Computed values

At the PBEsol on HSE06 geometries level, substitutional Al on the Hf site paired with substitutional Al on the Hf site in o-hafnium oxide (Pca2<sub>1</sub>, no. 29) (charge -1, spin 1/2, about C1 symmetry, nucleus: O with 1 Al at 1.87 Å and 2 Hf at 2.15 to 2.26 Å, 2.85 Å from the atom with the most spin) (remark: this charge is never the stable one; the electron may be partly the host's own) shows an isotropic ¹⁷O HFCC of -4.92 MHz, a uniaxial hyperfine constant b of the oxygen-17 nucleus (A∥ = a + 2b) of -8.38 MHz, a ¹⁷O quadrupolar coupling constant C<sub>Q</sub> of 2.29 MHz and a site spin magnetisation (Voronoi-cell integration) of 0.052 electrons.